Calculations on one Ne atom in SiO2 glass of ordinary density modelled by the bond-switching method (static, min.-energy site, 1 cell, d(center–nearest atom) = 3.11 Å in pristine glass, min. contact d(Ne···O) = 3.11 Å) with r2SCAN+rVV10 (remark: the glass is a bond-switching model) yield a highest harmonic frequency from the guest-only partial Hessian of 50 cm⁻¹.